DFT results

r²SCAN+SOC run on Hf2Nb3C2N3 in C2/m, (100) surface, 4.6 Å film finished: electronic density of states near the Fermi level (within about 0.2 eV) = 0.670 states/eV per atom
LDA run on orthorhombic Ag2CuAl4 in Imm2, no. 44 finished: electronic density of states near the Fermi level (within about 0.2 eV) = 0.347 states/eV per atom
HSE06 run on tetragonal CaCuBi in P4/nmm, no. 129 finished: electronic density of states near the Fermi level (within about 0.2 eV) = 0.060 states/eV per atom
r²SCAN run on TiPd2 in I4/mmm, (001) surface, 17.2 Å film finished: electronic density of states near the Fermi level (within about 0.2 eV) = 0.816 states/eV per atom
r²SCAN run on rhombohedral Ca4Ag2Ga(10-11) in R-3m, no. 166, film thickness 4.4 Å finished: electronic density of states near the Fermi level (within about 0.2 eV) = 0.801 states/eV per atom
HSE06 run on hexagonal Ti3In3Al2(10-10) in P-62m, no. 189, film thickness 19.2 Å finished: electronic density of states near the Fermi level (within about 0.2 eV) = 0.370 states/eV per atom
PBEsol run on rhombohedral Co4PtNi2(11-20) in R3m, no. 160, film thickness 5.1 Å (remark: doubtful: the cell isn't fully relaxed) finished: electronic density of states near the Fermi level (within about 0.2 eV) = 1.253 states/eV per atom, spin polarisation of the electronic states near the Fermi level = -70.58 %, highest spin moment of any atom = 1.983 Bohr magnetons
HSE06 run on rhombohedral BaRhCu2 in R3m, no. 160 finished: electronic density of states near the Fermi level (within about 0.2 eV) = 0.361 states/eV per atom, average Fermi velocity = 6.952 10⁵ m/s